Simulation summary

HSE06 run on aluminium nitride (AlN), Ca-for-Al substitution complexed with a N monovacancy, charge +1, spin 1/2, about Cs symmetry, nucleus: Al with 3 N at 1.82 to 1.84 Å, 3.75 Å from the atom with the most spin (remark: the isotropic part lacks core polarization) finished: isotropic component of the aluminum-27 hyperfine interaction = -6.99 MHz, b(²⁷Al) = (A_∥ − A_iso)/2 = 2.27 MHz
HSE06 run on theta-aluminum(III) oxide (space group C2/m, no. 12), N-for-O substitution complexed with an Al monovacancy, charge 0, spin 1, on the Al site with 4 O at a mean 1.77 Å and the O site with 3 Al at a mean 1.83 Å, about Cs symmetry, nucleus: Al with 4 O at 1.76 to 1.84 Å and 1 N at 2.30 Å, 2.3 Å from the atom with the most spin, mean of 2 alike (remark: the isotropic part lacks core polarization) finished: isotropic component of the aluminum-27 hyperfine interaction = -4.25 MHz, b(²⁷Al) = (A_∥ − A_iso)/2 = 1.79 MHz